Calculations on RbK2P (space group Fm-3m) with BEEF-vdW yield a bulk modulus of 14 GPa.
With PBEsol, we obtain for Ti2PtNiAl2 (space group P-6m2) a bulk modulus of 159 GPa.
Calculations on Ga3AlNP3 (space group Pmm2) with GFN1-xTB (tight binding) yield a bulk modulus of 73 GPa.
Calculations on KGaO2 (space group Pna21) with MACE-MPA-0+D3(BJ) (machine-learned potential) yield a bulk modulus of 62 GPa.
Calculations on Sc6Zn2HgAl3 (space group Cmmm) with PET-OMAD-S (machine-learned potential) yield a bulk modulus of 76 GPa.
Calculations on MgAg2SnSSe3 (space group Cm) with PBEsol yield a bulk modulus of 53 GPa.
With PBEsol, we obtain for CuNi2Si (space group P4/mmm) a bulk modulus of 218 GPa.
Calculations on MoGeO2 (space group C2/m) with PBEsol (remark: doubtful: it relaxed to a cell whose proportions differ from the given one's by over 8%) yield a bulk modulus of 159 GPa.
With MACE-MPA-0 (machine-learned potential), we obtain for CsLaSe2O8 (space group P-3m1) a bulk modulus of 25 GPa.
Calculations on YOs (space group P63/mmc) with MACE-MPA-0 (machine-learned potential) yield a bulk modulus of 110 GPa.
With BLYP, we obtain for CsBrF2 (space group P63/mmc) (remark: doubtful: it relaxed to a cell whose proportions differ from the given one's by over 8%) a bulk modulus of 12 GPa.
With PET-OMat-S (machine-learned potential), we obtain for Li2ZnGeTe4 (space group I-4) a bulk modulus of 26 GPa.